Simulation summary

We ran DFT (r2SCAN) on an O atom (bonded to 1 In, 1 Ga and 2 Zn; 3.18 Å from the defect) at interstitial H (charge +1; as a hydroxyl; nearest metals Zn at 2.3 Å, Zn at 2.3 Å, Zn at 2.5 Å, In at 2.6 Å and Ga at 2.9 Å) in amorphous InGaZnO4 (remark: such values missed their lab check; a learned potential made the glass) and found that its ¹⁷O quadrupole coupling constant (C_Q) is 3.03 MHz and its EFG asymmetry parameter η is 0.77.